{"formula": "Ge(110) with a single fluorine atom chemisorbed on each first-layer germanium atom", "case": "etch step (*Ge)GeF3 + HF(g) → *GeH + GeF4(g) (HF breaking the last Ge-Ge back bond; once the site has reacted with 2 F2), 1.36 nm² cell", "xc": "HSE06-D3(BJ)//r2SCAN+rVV10 with a ωB97M-V cluster correction", "remark": "r2SCAN+rVV10 missed its lab check on barriers", "activation barrier (from the adsorbed state) [eV]": 2.33, "transition-state energy (relative to the separated reactants) [eV]": 2.10}